First-principles data

Formula; Space group; System; Functional; Remark; Result
pristine AlN(10-10); -; "surface Al atom (bonded to H and 3 N; 0.1 Å above the adsorbate-free surface's top heavy atom; one of 2 alike) beside reacted Si2H6 (split into H4Si2 (on N) and 2 × H (on Al)), adsorbed at an areal density of 1.08/nm²"; r²SCAN on r²SCAN+rVV10 geometries; other products may be lower; "Bader atomic charge q(Al) in the electronic ground state 2.35 e; Bader charge on Al in the core-hole state, including the charge of the hole 2.53 e"
α-Al2O3; R-3c; defect pair of an O interstitial and La incorporated on the Al sublattice, charge -2, atom: Al with 6 O at 1.86 to 1.92 Å, 3.3 Å from the defect; DFT (r2SCAN); -; "ground-state q_Bader(Al) 2.51 e; Δq_Bader(Al) relative to the pristine bulk 0.00 e"